DFT results

strontium selenite (space group #14) / r2SCAN+rVV10 / shear modulus 27 GPa / tensile modulus 70 GPa
barium rhodium antimonide (BaRh2Sb2) (space group #62) / r2SCAN+rVV10 / shear modulus 38 GPa / tensile modulus 95 GPa
La7Ni8HfO32 (space group #1) / r2SCAN+U / shear modulus 51 GPa / tensile modulus 134 GPa
TiSi2AsPS2 (space group #62) / r2SCAN meta-GGA / shear modulus 19 GPa / tensile modulus 46 GPa
nickel cobalt oxide (Ni7Co2O9) (space group #225) / r2SCAN meta-GGA / shear modulus 92 GPa / tensile modulus 241 GPa
Ti2ThLa2Cs2O10 (space group #139) / r2SCAN meta-GGA / shear modulus 41 GPa / tensile modulus 102 GPa
Sn3In8Zn4MoSb16 (space group #115) / r2SCAN+rVV10 / shear modulus 23 GPa / tensile modulus 60 GPa
Pt3CuAg5 (space group Cmcm) / r2SCAN+rVV10 / shear modulus 42 GPa / tensile modulus 116 GPa
YTeCl (space group #62) / r2SCAN meta-GGA / shear modulus 18 GPa / tensile modulus 47 GPa
Cd7Sb2Te4 (space group #15) / r2SCAN+rVV10 / shear modulus 15 GPa / tensile modulus 39 GPa
Sr2AsO4Cl (space group #64) / r2SCAN meta-GGA / shear modulus 33 GPa / tensile modulus 83 GPa
La2SiC (space group #11) / r2SCAN meta-GGA / shear modulus 27 GPa / tensile modulus 70 GPa
trechmannite (AgAsS2) / r2SCAN+rVV10 / shear modulus 16 GPa / tensile modulus 41 GPa
Ga2InZnAs3Te (space group #7) / r2SCAN+rVV10 / shear modulus 35 GPa / tensile modulus 90 GPa
Fe-Co compound Fe7Co9 (space group #221) / r2SCAN meta-GGA / shear modulus 100 GPa / tensile modulus 258 GPa
ZnCd6Hg2Te3Se6 (space group #44) / r2SCAN+rVV10 / shear modulus 15 GPa / tensile modulus 41 GPa
Ni16Ag3Sn3As7 (space group R3m) / r2SCAN meta-GGA / shear modulus 21 GPa / tensile modulus 60 GPa
Fe3Ni20B6 (space group Fm-3m) / r2SCAN meta-GGA / shear modulus 98 GPa / tensile modulus 259 GPa
Mn3N (space group Cmcm) / r2SCAN meta-GGA / shear modulus 82 GPa / tensile modulus 194 GPa
Zr-Zn compound ZrZn3 (space group #225) / r2SCAN meta-GGA / shear modulus 30.8 GPa / tensile modulus 84.5 GPa
MoSeI (space group #216) / r2SCAN+rVV10 / shear modulus 38 GPa / tensile modulus 93 GPa
NdGaGe2O7 (space group P21/c) / r2SCAN meta-GGA / shear modulus 62 GPa / tensile modulus 163 GPa
lanthanum aluminum iodide (LaAlI6) (space group #2) / r2SCAN meta-GGA / shear modulus 2 GPa / tensile modulus 6 GPa
Ca2CuAl2Si3 (space group P3m1) / DFT (PBEsol) / shear modulus 32 GPa / tensile modulus 83 GPa
tungsten germanide (W3Ge) (space group #139) / r2SCAN+rVV10 / shear modulus 123 GPa / tensile modulus 315 GPa
Co-Ga-Al compound Co2GaAl (space group #225) / r2SCAN meta-GGA / shear modulus 118 GPa / tensile modulus 289 GPa
KHC2O (space group P1) / r2SCAN+rVV10 / shear modulus 24 GPa / tensile modulus 60 GPa
W-Al compound WAl12 (space group #143) / r2SCAN meta-GGA / shear modulus 67 GPa / tensile modulus 168 GPa
MgPTe3 (space group R-3) / r2SCAN+rVV10 / shear modulus 16 GPa / tensile modulus 40 GPa
hexagonal Al4SiC4 / r2SCAN meta-GGA / shear modulus 136 GPa / tensile modulus 325 GPa
titanium tungsten oxide (Ti4WO11) (space group #11) / r2SCAN+rVV10 / shear modulus 63 GPa / tensile modulus 162 GPa
Bi3GeVMoO12 (space group Cc) / r2SCAN meta-GGA / shear modulus 45 GPa / tensile modulus 119 GPa